Simulation summary

compound	symmetry	method	perceptual lightness L*	CIELAB a* (+ red, − green)	CIE b*	C*
ZrNiCuAl	P63mc	r2SCAN	75	-2	-4	4
Fe6 Ge6 Sc1	P6/mmm, No. 191	r2SCAN	77	-1	6	6
B6 Mg2 Ru1	Pbam, No. 55	r2SCAN	68	-1	-2	3
HfAg4Zn5	P4/mmm	r2SCAN	84	8	14	16
Ge1 Nb2 Pd8	Immm, No. 71	r2SCAN	81	-1	0.00	1
Cu$_2$MnAl Heusler alloy	-	r2SCAN	75	17	25	30
Al1 Mn2 Ti3	P4/mmm, No. 123	r2SCAN	82	-1	0.00	1
Ca3 Cu6 Sn5	Immm, No. 71	r2SCAN	79	-1	2	2
V2Fe3	I4/mmm	r2SCAN	76	2	-3	3
Ag1 Au1 In1 Pd1	F-43m, No. 216	r2SCAN	82	11	29	31
Mn1 Pt1 Rh2	P4/mmm, No. 123	r2SCAN	86	1	4	4
B1 In2 Pt6	Fm-3m, No. 225	r2SCAN	83	1	5	5
Ge1 La1 Ru1	I4/mmm, No. 139	r2SCAN	77	0.00	-2	2
Sr8Al	I4/mmm	r2SCAN	83	-1	9	9
Cu1 In1 Pd2	I4/mmm, No. 139	r2SCAN	80	-1	4	4
Pt1 Ta2 Ti2	I4/mmm, No. 139	r2SCAN	82	1	7	8